First-principles data

Formula  Space group  Method  Result
C28H26Mn2N4O10  P-1  r²SCAN+rVV10  elastic constant C44 13.8 GPa; elastic constant C55 6.7 GPa; elastic constant C66 11.2 GPa; elastic constant C14 -6.9 GPa; elastic constant C15 7.0 GPa; elastic constant C16 -6.7 GPa
Sn2V6YGe4  P6/mmm  DFT-r2SCAN  E_form -0.39 eV atom⁻¹
Mn2YS4  P-1  DFT-r2SCAN  hole mass 18° off [011] 4.7 m_e; hole mass 24° off [1−10] 10 m_e; hole mass 26° off [11−1] 13 m_e
NpCuCl5  C2/c  r²SCAN+rVV10  electron m* at 7° relative to [101] 3.9 m_e; electron m* at 7° relative to [10−1] 15 m_e; electron m* (∥ b) 18 m_e